Compound & Symmetry & System & Theory & Result \\
\hline
Co3NiGeSi3 & R3 & - & PET-OMat-S (machine-learned potential) & lowest ω_opt(Γ) (< 0 if imaginary) 156.5 cm^-1 \\
GeHf2N4 & P21/m & - & SevenNet-l3i5 (machine-learned potential) & K0 125 GPa \\
anti-NiAs-type NbN & - & (11-20) plane strained biaxially by -2% & DFT (PBE) & density of states at the Fermi level 0.199 states/eV per atom; average electron speed at the Fermi level 4.963 10⁵ m/s; E_strain 18.24 meV per atom; mean biaxial stress (tension positive) -13.80 GPa \\
TaTiCN & P3m1 & - & PET-OMAD-S (machine-learned potential) & volume per atom 10.5 Å^3/atom \\
hexagonal close-packed Lu & - & - & DFT (PBEsol) & (ρλ)_ab 13.59 10⁻¹⁶ Ω m²; ρ0 × λ (∥ c) 5.877 10⁻¹⁶ Ω m² \\
Mn7FeNi8 & Fmmm & - & DFT (PBE) & heat of formation -0.02 eV/atom \\
CoRhAs & P-62m & - & DFT (PBEsol) & N(E) within ~0.2 eV of EF 1.205 states/eV per atom; spin polarization ratio near the Fermi energy -87.20 %; largest local magnetic moment (spin contribution) 1.107 Bohr magnetons \\
Fe2Cu2InAl & P-6m2 & at 10 GPa & WC & net magnetization 0.67 Bohr magnetons per atom \\
MgCu3S4 & P4mm & at 12 GPa & PBE+D3(BJ) & theoretical energy gap 0.00 eV \\
Hf2TiMoSi4 & Pmmm & pressure: 4 GPa & r2SCAN meta-GGA & N(E) within ~0.2 eV of EF 0.541 states/eV per atom \\
ordered CdSe0.625Te0.375 & P3m1 & (0001) plane strained biaxially by -3% & DFT (PBEsol) & volume per atom 29.4 Å^3/atom \\
AlOCl & Pmmn & uniaxial strain ∥ [100]: +1% & HSE06@PBE & theoretical minimum direct band gap 7.466 eV \\